At the r²SCAN level, Zr3Ni3PdAs4 in Pm shows a partial DOS of Zr 4d states at EF per eV and Zr atom of 0.24, a partial DOS of Ni 3d states at EF per eV and Ni atom of 0.19, a partial DOS of Pd 4d states at EF per eV and Pd atom of 0.075, a partial DOS of As 4s states at EF per eV and As atom of 0.005 and a partial DOS of As 4p states at EF per eV and As atom of 0.070. According to r²SCAN, tetragonal Y₂Pt₄CuSi₃ in P4̄m2 has a partial DOS of Y 4d states at EF per eV and Y atom of 0.57, a partial DOS of Pt 5d states at EF per eV and Pt atom of 0.32, a partial DOS of Cu 3d states at EF per eV and Cu atom of 0.12 and a partial DOS of Si 3p states at EF per eV and Si atom of 0.32. At the r²SCAN level, tetragonal LaCoNiGe₂ in I4̄m2 shows a partial DOS of La 5d states at EF per eV and La atom of 0.54, a partial DOS of La 4f states at EF per eV and La atom of 0.075, a partial DOS of Co 3d states at EF per eV and Co atom of 0.55, a partial DOS of Ni 3d states at EF per eV and Ni atom of 0.37, a partial DOS of Ge 4s states at EF per eV and Ge atom of 0.032 and a partial DOS of Ge 4p states at EF per eV and Ge atom of 0.23. According to r²SCAN, monoclinic Sr₃Ni₄Ir₂ in C2/m has a partial DOS of Sr 4d states at EF per eV and Sr atom of 0.14, a partial DOS of Ni 3d states at EF per eV and Ni atom of 0.66 and a partial DOS of Ir 5d states at EF per eV and Ir atom of 0.80.